Calculated properties

| crystal | case | theory | remark | quadrupolar coupling constant of ⁹¹Zr [MHz] | Voronoi spin population of the atom [electrons] |
|---|---|---|---|---|---|
| monoclinic ZrO<sub>2</sub> | N substitutional on O next to a C substitutional on O, charge 0, spin 1/2, on the O site with 4 Zr at a mean 2.21 Å and the O site with 3 Zr at a mean 2.09 Å, about C1 symmetry, nucleus: Zr with 6 O at 2.08 to 2.21 Å and 1 C at 2.46 Å, 3.04 Å from the atom with the most spin | PBEsol on HSE06 geometries | this charge is never the stable one | -25.9 | 0.070 |